Compound, Case, Theory, Remark, Result
bare amorphous InGaZnO4, "O atom (bonded to H and C, and to Ga of the surface; donating an H bond to O) of intact adsorbed hexafluoroacetylacetone (enol), coverage 0.86 per nm²", PBEsol ΔSCF on r2SCAN+rVV10 geometries, "not checked against measurements; one small patch, and a learned potential made the glass; at best metastable, as a reacted form is lower; a bond of the surface opens", core-level O 1s binding-energy shift (relative to O bonded to H and C in gaseous Hhfac) -1.44 eV
[Co(C2H7O7P2)(H2O)4]+ in water, "octahedral, quartet, ligand bound by 2 phosphoryl O, protonated at alcohol O and phosphoryl O ×3; ligand, in any protonation state: 1-hydroxyethane-1,1-diphosphonate", ωB97M-V/SMD//B3LYP-D4 with no outer waters, -, lowest Wiberg bond order from Co to the ligand's phosphoryl O 0.16; highest Wiberg bond order from Co to the ligand's phosphoryl O 0.19; Co–Ow Wiberg bond index (min) 0.12; highest Wiberg bond index (WBI) between Co and a coordinated water molecule 0.17